Calculated properties

HISS run on Ga-site W near the a-Al2O3/a-InGa3Zn2O8 interface, d = 0.6 Å from interface 1 into a-InGa3Zn2O8, local coordination 4 × O (remark: one site in one model; shallow levels aren't counted; includes a wider rearrangement of the stack; a lower state of another sort isn't counted) finished: most stable charge state over the full EF range of the a-InGa3Zn2O8 bandgap = 3 e